DFT results

Task: estimate the DFT (LDA) result for polar orthorhombic (Pca21) HfO2 ((001) film at -1% biaxial strain, single domain, axis 1 the long one and 3 along the polarization as counted from fluorite) (remark: not checked against measurements).
Answer: piezoelectric constant e33 -1.20 C/m², piezoelectric constant e31 -0.98 C/m², piezoelectric constant e32 -1.36 C/m², piezoelectric constant e15 -0.07 C/m² and piezoelectric constant e24 0.78 C/m²